Compound & Symmetry & System & Functional & Result \\
\hline
LiCa2Ga2N2H & I4/mmm & - & r2SCAN & average volume per atom 14.6 Å³ per atom \\
monoclinic GaTe & C2/m, monoclinic & - & AMSET without the carriers' screening of phonons (r2SCAN's bands fitted to HSE06's, with spin-orbit coupling) & relative contribution of polar optical phonons to hole scattering in the pure crystal at 600 K 83 %; best-to-worst-axis S²σ ratio at 600 K from AMSET, at the hole concentration that maximises the best-axis S²σ 9.1; AMSET best-axis power factor S²σ at optimal hole doping at 600 K 20.3 μW/(cm K²); σ (p = 10¹⁹ cm⁻³, 600 K, AMSET) 34 S/cm; AMSET-calculated mobility at 600 K for a hole concentration of 10¹⁹ cm⁻³ 21 cm²/Vs \\
Mo$_2$ScB$_4$P & P$\bar{6}$m2, hexagonal & - & r2SCAN & magnetization M 0.00 Bohr magnetons per atom \\
(10$\bar{1}$3) Ga$_2$Li surface & P6$_3$/mmc, hexagonal & - & r2SCAN & surface formation energy 0.62 J m-2 \\
ZrOS & P213 & carriers: holes & a thermal average over PBEsol's bands (fitted to HSE06's, with spin-orbit coupling) & hole conductivity effective mass (HSE06 bands) 1.121 mₑ \\
W$_2$CrScBa$_4$O$_{12}$ & R$\bar{3}$m, rhombohedral & - & SCAN & magnetization M 0.05 Bohr magnetons per atom \\
Lu2ScAlO6 & P21/c & - & r2SCAN & ρ 7.90 g/cm^3; decomposition energy (negative if stable) 38 meV per atom; cohesive energy of the solid 7.03 eV/atom \\
LaBa$_4$O$_5$ & I4, tetragonal & - & r2SCAN & magnetization M 0.00 Bohr magnetons per atom \\
(01$\bar{1}$2) NbBa$_2$TlO$_6$ surface & R$\bar{3}$, rhombohedral & - & r2SCAN & surface formation energy 1.02 J m-2 \\
O'3-NaNiO2 & C2/m & - & r2SCAN+U & ΔH$_f$ -1.36 eV/atom \\
WNb$_9$Ta$_5$Ba$_2$O$_{32}$ & P1, triclinic & - & r2SCAN & average volume per atom 12.8 Å³ per atom \\
HfMgS$_3$ & R3c, rhombohedral & - & r2SCAN & magnetization M 0.00 Bohr magnetons per atom \\